Simulation summary

r2SCAN+rVV10 predicts that the (100) surface of o-zirconium(IV) nitride has a surface energy of 1.89 J/m2.
r2SCAN+rVV10 gives the (100) surface of Ba2Cu2ThS5 (C2/m) a surface energy of 0.68 J/m2.
DFT (r2SCAN) gives the (100) surface of Cs3Nd(PO4)2 (P2_1/m) a surface energy of 0.29 J/m2.
DFT (r2SCAN) predicts that the (11-1) surface of LiNb2O5 (Cc) has a surface energy of 0.79 J/m2.
r2SCAN+rVV10 predicts that the (150) surface of BaCd (Cmcm) has a surface energy of 0.54 J/m2.
DFT (r2SCAN) gives the (001) surface of Bi2PdO4 (P4/ncc) a surface energy of 0.50 J/m2.
DFT (r2SCAN) gives the (101) surface of Ca3Ga2N4 (C2/c) a surface energy of 1.05 J/m2.
DFT (r2SCAN) gives the (21-31) surface of HfRuGa (P-62m) a surface energy of 2.02 J/m2.
DFT (r2SCAN) gives the (130) surface of Rh3Te2 (Cmcm) a surface energy of 0.69 J/m2.
DFT (r2SCAN) predicts that the (-111) surface of ErMoO4Br (P-1) has a surface energy of 0.48 J/m2.
r2SCAN+rVV10 gives the (001) surface of YAlC (Cmcm) a surface energy of 1.44 J/m2.
DFT (r2SCAN) predicts that the (11-2) surface of SnPN3 (P21) (remark: perhaps lowered by a distortion) has a surface energy of 1.19 J/m2.
DFT (r2SCAN) gives the (10-10) surface of Hf5Sn3 (P6_3/mcm) a surface energy of 1.58 J/m2.
DFT (r2SCAN) gives the (110) surface of Tb2Rh6Si (Fm-3m) a surface energy of 1.94 J/m2.
DFT (r2SCAN) predicts that the (110) surface of Ti2MoAu (P4/mmm) has a surface energy of 2.04 J/m2.
DFT (r2SCAN) gives the (10-10) surface of BaAg2Zn3 (P6/mmm) a surface energy of 0.63 J/m2.
DFT (r2SCAN) predicts that the (105) surface of Mn2Pd3 (I4/mmm) has a surface energy of 1.55 J/m2.
DFT (r2SCAN) predicts that the (112) surface of YFe5B2 (Immm) has a surface energy of 2.39 J/m2.
DFT (r2SCAN) predicts that the (010) surface of Na2Mg3Mo4O16 (P1) has a surface energy of 0.46 J/m2.
DFT (r2SCAN) predicts that the (310) surface of Na5Gd4Si4O16F (I-4) has a surface energy of 1.10 J/m2.
DFT (r2SCAN) predicts that the (111) surface of full-Heusler Ni2MnSb has a surface energy of 1.27 J/m2.
DFT (r2SCAN) predicts that the (01-12) surface of Ta3MnFe8 (R3m) has a surface energy of 2.80 J/m2.
r2SCAN+rVV10 predicts that the (0001) surface of ilmenite magnesium metastannate has a surface energy of 1.25 J/m2.
DFT-PBEsol gives the (010) surface of Sc4Sb3S (Cmmm) a surface energy of 0.60 J/m2.